Computed values

When a missing Si atom close to the Si2N2O/Si(001) heterointerface (0.9 Å from interface 1 into the Si, bonds to 2 N and 2 Si) is calculated with HSE06 (remark: one site in one model; a nearby site is lower; a lower state of another sort isn't counted; includes a wider rearrangement of the stack; the carrier is trapped on other atoms nearby; its rebonding leaves an atom further out short of a bond; this method missed its lab check), the transition level above valence band of Si (+2/+1) is 0.17 eV, the transition level below conduction band of Si (+2/+1) is 0.96 eV, the transition level above valence band of amorphous Si2N2O (+2/+1) is 1.67 eV, the transition level below conduction band of amorphous Si2N2O (+2/+1) is 3.34 eV, the transition level above valence band of Si (+1/0) is 0.42 eV and the transition level below conduction band of Si (+1/0) is 0.70 eV.

We ran HSE06 on interstitial Si near the interface of SiO2 on Si(001) (model 3) (interface 1, 2.3 Å into a-SiO2, charge +2: bonded to 2 O + 2 Si, charge -2: bonded to 3 Si) (remark: one site in one model; a metastable level; includes a wider rearrangement of the stack; the defect moves or rebonds away from this site; its depth differs with its charge; this method missed its lab check) and found that its transition level above valence band of Si (+2/+1) is 0.13 eV, its transition level below conduction band of Si (+2/+1) is 0.99 eV, its transition level above valence band of amorphous SiO2 (+2/+1) is 3.58 eV and its transition level below conduction band of amorphous SiO2 (+2/+1) is 3.89 eV.